Computed values

r2SCAN gives a Cl–C defect pair (Clᵢ–C_Si) in silicon (defect charge +1, C1 point symmetry) a length of the shortest C–Si bond at the defect center in a supercell of 64 lattice sites with single-k-point sampling of 1.935 Å, an average distance between the defect Cl and its 2 neighbouring Si atoms in a supercell of 64 lattice sites sampled at a single k-point of 2.140 Å and a net spin magnetic moment of 0 Bohr magnetons.
RPBE at r2SCAN's lattice gives a Si–C defect pair (SiAl–CO) in corundum (alumina) (defect charge -1, C1 point symmetry) a bond length r(C–Si) in the defect centre of 1.724 Å.
HSE06 at r2SCAN's lattice gives a Ge–C defect pair (GeSi–CO) in quartz (silica) [P3₂21] (defect charge 0, C1 point symmetry) a bond length r(C–Si) in the defect centre of 1.795 Å.